- gaseous Ge(SiH3)4, name: tetrakis(silyl)germane: PBE0-D3(BJ)//ωB97X-D3(BJ) vertical ionization energy 9.37 eV
- gaseous Fe(CO)3(N2), name: tricarbonyl(dinitrogen)iron: r2SCAN-D4//ωB97X-D3(BJ) (remark: not checked against measurements) vertical ionization energy 8.32 eV, vertical electron affinity 1.62 eV, adiabatic electron affinity 2.30 eV, anion vertical detachment energy 2.54 eV
- gaseous SnFBr, name: bromofluorotin: PBE0-D3(BJ)//ωB97X-D3(BJ) (remark: not checked against measurements) vertical ionization energy 10.14 eV, adiabatic ionization energy 10.01 eV, vertical electron affinity 1.26 eV, adiabatic electron affinity 1.46 eV, anion vertical detachment energy 1.58 eV
- gaseous InH2(OMe), name: dihydrido(methoxo)indium: CCSD(T)//ωB97X-D3(BJ) (remark: not checked against measurements) vertical ionization energy 9.72 eV, adiabatic ionization energy 8.91 eV, vertical electron affinity 0.12 eV, adiabatic electron affinity 0.68 eV, anion vertical detachment energy 1.49 eV
- gaseous Ir(O2CH)2, name: bis(formato)iridium: ωB97M-V//ωB97X-D3(BJ) (remark: not checked against measurements) vertical ionization energy 8.81 eV, adiabatic ionization energy 8.72 eV, vertical electron affinity 1.26 eV
- gaseous Si2Br6, name: hexabromodisilane: B2GP-PLYP-D3(BJ)//ωB97X-D3(BJ) vertical ionization energy 9.84 eV, adiabatic ionization energy 9.31 eV
- gaseous TeCl(SMe), name: chloro(methanethiolato)tellurium: CCSD(T)//ωB97X-D3(BJ) (remark: not checked against measurements) vertical ionization energy 8.56 eV, adiabatic ionization energy 8.33 eV, vertical electron affinity 0.51 eV, adiabatic electron affinity 1.80 eV, anion vertical detachment energy 3.18 eV
- gaseous GaMe2(CF3), name: dimethyl(trifluoromethyl)gallium: CCSD(T)//ωB97X-D3(BJ) vertical ionization energy 10.52 eV